Computed values

H2 on the 2×1 Si(100) surface, each dimer half OH- and half H-terminated, with the OH ends all on one side of the row (undissociated, 0.85 molecules/nm²) was studied in r²SCAN+rVV10, where its energy cost of deforming the surface to its adsorbed geometry equals 0.01 eV, its E_def(adsorbate) equals 0.00 eV, its interaction energy of the deformed adsorbate and surface equals -0.08 eV, its Ec^nl contribution to E_ads equals -0.04 eV, its ΔZPVE upon adsorption equals 0.07 eV and its highest harmonic wavenumber of the adsorbate equals 4358 cm⁻¹. tBuCOOH adsorbed on amorphous SiO2 with 4.1 OH per nm² (undissociated, 0.69 molecules/nm²) was studied in r²SCAN+rVV10 (remark: one small patch, and a learned potential made the glass; the surface is metastable, as it has a lower form), where its energy cost of deforming the surface to its adsorbed geometry equals 0.18 eV, its E_def(adsorbate) equals 0.06 eV, its interaction energy of the deformed adsorbate and surface equals -1.56 eV and its Ec^nl contribution to E_ads equals -0.42 eV.